Within optB88-vdW//rev-vdW-DF2, the decomposition CH₂NCCH* → CHCN* + CH₂* on CuAl(001) in its η2 phase (Al/Cu-terminated, axes b < c < a) (remark: not checked against measurements) is found to have an energy change of the surface reaction, each species adsorbed on its own of -0.60 eV.
Within HSE06 on r2SCAN geometries, Si₃Ge (P-4m2) with a substitutional Se concentration of 7.5×10²⁰/cm³ (6.25% of Ge lattice sites) (atomically ordered alloy, neutral dopants on a regular lattice, r2SCAN cell of the dopant-free crystal, SOC off) (remark: not checked against measurements; its carriers are neither clearly free nor bound) is found to have a height of the conduction valley at 0.33 of the Γ-to-Z distance above the conduction band minimum in the pristine host of 0.179 eV.
The etch step *PH2 + *PH → *P + PH3(g) (PH3 forming from PH2 and a neighbouring PH; once the site has reacted with 3 HBr) on clean InP(110) surface (1.47 nm² surface cell) was studied in rev-vdW-DF2//r2SCAN+rVV10 (remark: not checked against measurements; a higher saddle may lie on the way; the initial surface may have a lower form; the reference surface relaxed to a lower form; the saddle covers only a later part of the step), where its reaction barrier equals 0.83 eV.
SiH₂I₂ on clean Ti(0001) (coverage 0.84 per nm², reacted: split into SiH (on Ti), H (on Ti) and 2 × I (on Ti), 1 Si-H and 2 I-Si bonds opened) was studied in rev-vdW-DF2 (remark: the same calculation in r2SCAN+rVV10 missed its lab check; the program warned about an electronic state), where its ΔE_ads, reactive, from the gas phase (exothermic < 0) equals -6.86 eV.
An oxygen divacancy (V_O–V_O) in HfZrO₄ (space group Pc, no. 7) (two O sites: 2 Hf + 2 Zr at d̄ = 2.19 Å, and 2 Hf + 2 Zr at d̄ = 2.19 Å, M = 1 μB (q = +1), 0 μB (q = 0), metastable at q = +1) was studied in HISS (remark: this method missed its lab check), where its E(+/0) - E_VBM equals 4.55 eV and its E_CBM - E(+/0) equals 1.94 eV.
Cl transfer to the surface (Ta(CH₃)₃Cl₂* → Ta(CH₃)₃Cl* + Cl*) on the Al-terminated Al₃Ta(110) slab with a preadsorbed Ta layer of 17.9 atoms nm⁻² (surface cell area 1.4 nm²) was studied in optB88-vdW//rev-vdW-DF2 (remark: the same calculation in rev-vdW-DF2 missed its lab check on clean surfaces' barriers), where its saddle-point energy with respect to the gaseous reactant equals -5.14 eV.
Within r2SCAN, an O atom (bonded to 4 Zn at 1.94 to 2.10 Å) in amorphous ternary oxide containing indium and zinc in a mole ratio of 1 to 3 (defect-free, melt-quenched sample 6) (remark: such values missed their lab check; a learned potential made the glass) is found to have a ¹⁷O C_Q of 2.30 MHz and an EFG tensor asymmetry of 0.12.
the aqueous cleavage of the Ga-N bond of GaCl2(H2O)-NHGa(OH)2(H2O) (a cluster model of GaN) by HF (3 further explicit waters, etchant at 1 mol/L, a path on which the metal first binds the new group) was studied in r2SCAN-D4/SMD//B3LYP-D4 (remark: this method missed its lab check; the change with temperature is unreliable; the metal has fewer neighbors than in many solids, so may react far more easily than its film; the metal may hold too few waters; ωB97M-V's barriers on metals are below measured ones; forms with a further bridge, which can be much lower, were left out), where its log10 of the reaction rate per bond in 1/s from the Eyring equation at 80 °C with 1 M etchant equals 4.1.
An O atom (bonded to 3 In; 3.25 Å from the defect) at an O vacancy with one H 3.7 Å away (charge -1; as H on metal; the missing O was bonded to 3 In; the metals nearest to the vacant site are In at 1.9 Å, In at 2.0 Å, In at 2.4 Å, In at 2.7 Å and Zn at 4.0 Å) in amorphous ternary oxide containing indium and zinc in a mole ratio of 5 to 1 was studied in r2SCAN (remark: such values missed their lab check; a learned potential made the glass; the structure isn't a minimum in HSE06; it may ionize in a larger cell; metals trap two of the electrons, and in HSE06 such forms are almost never as stable as charge +1), where its ¹⁷O C_Q equals 5.04 MHz and its EFG tensor asymmetry equals 0.55.
Within HSE06, Si on As's site next to a vacancy of As in zinc-blende GaAs (space group F-43m) (net spin 1 μB at charge +1 and 0 μB at charge 0) (remark: one charge is never the lowest (negative U); one vibration describes it poorly; from an extrapolated curve; such values missed their lab check) is found to have a S (q = +1, from the q = 0 geometry) of 76.
Within rev-vdW-DF2, the conversion of surface-bound HCOOH to surface-bound COOH and one H adatom on Rh(111) with acac preadsorbed at an areal density of 1.3 nm⁻² (1.57 nm² cell, acac: acetylacetonate) is found to have a TS C···H distance (bond cleavage) of 1.32 angstrom, a modulus of the imaginary harmonic frequency of the transition structure on a rigid slab of 409 cm^-1, a transition-state net Bader charge of the adsorbate of -0.21 e and a change in forward activation energy on including zero-point energy of -0.12 eV.
The band of the Zr-O stretch of O bonded to Hf and Zr (mixed with the antisymmetric Zr-O stretch of O bonded to Hf and three Zr; the lower in wavenumber of 2 such; one mode per cell) at the reacting site after the step O-H* + O-HfCl3* → (O)2HfCl2* + HCl (earlier: HfCl4 binds at O-H and loses Cl as HCl) on hydroxylated monoclinic ZrO₂(1̄11) (bridging OH density 4.5 nm⁻²) (cell area 1.3 nm²) was studied in r2SCAN+rVV10 (remark: the product may have lower forms), where its bond length averaged over the stretching bonds equals 1.944 angstrom and its Cartesian spring constant between the bonded atoms along the internuclear axis equals 16.1 eV/Å².
Within r2SCAN molecular dynamics, the recoil ejection of Si from the surface of reconstructed, unterminated β-Si₃N₄(0001) slab (kick along the outward normal to the Si atom, which has 3 Si-N bonds to the surface and lies 0.66 Å below the highest atom, 1.50 nm² cell at 0 K, one trajectory after a recoil of 17.81 eV, the departing fragment being the kicked atoms with any ligands that hung on them, less any that have broken away) is found to have a perpendicular kinetic energy of the ejecting fragment, t = 4.96 fs of 15.85 eV, a perpendicular kinetic energy of the ejecting fragment, t = 10.27 fs of 14.06 eV, a perpendicular kinetic energy of the ejecting fragment, t = 14.92 fs of 12.62 eV, a perpendicular kinetic energy of the ejecting fragment, t = 20.92 fs of 10.17 eV, a perpendicular kinetic energy of the ejecting fragment, t = 27.77 fs of 7.27 eV and a perpendicular kinetic energy of the ejecting fragment, t = 34.46 fs of 5.13 eV.
Within r2SCAN, an N vacancy with added 2 H near the interface of Al2O3 on Al0.25Ga0.75N(0001) (1.5 Å into the Al0.25Ga0.75N from interface 1, the Ga face, (0001), of Al0.25Ga0.75N against Al2O3) (remark: one site in one model; a metastable level in HSE06; its depth differs with its charge; the same calculation in HSE06 missed its lab check) is found to have a trap energy E_T − E_V for the +3/+2 transition, with respect to the Al₀.₂₅Ga₀.₇₅N valence band of 1.99 eV and a trap energy E_T − E_V for the +2/+1 transition, with respect to the Al₀.₂₅Ga₀.₇₅N valence band of 1.04 eV.
An O atom (bonded to 1 Ga and 2 Zn; 2.66 Å from the defect) at an O vacancy holding one H (charge -1; as H on metal; the missing O was bonded to 1 In, 1 Ga and 1 Zn; nearest metals Zn at 1.7 Å, In at 1.9 Å, Ga at 2.3 Å, Ga at 2.6 Å and Ga at 3.1 Å) in amorphous InGaZnO₄ (a-InGaZnO₄) was studied in LAK on r2SCAN geometries (remark: such values missed their lab check; a learned potential made the glass; it may ionize in a larger cell; metals trap two of the electrons, and in HSE06 such forms are almost never as stable as charge +1), where its ¹⁷O C_Q equals 4.07 MHz.
the entrance-channel complex of the gas-phase Ta(CH₃)₂Cl₂I + HI → Ta(CH₃)Cl₂I₂ + CH₄ protolysis (singlet state) was studied in ωB97X-D3(BJ), where its H-C internuclear distance for the bond formed in going from reactants to products equals 3.59 angstrom and its Mayer bond order (MBO) of the H–C bond created during the reaction equals 0.00.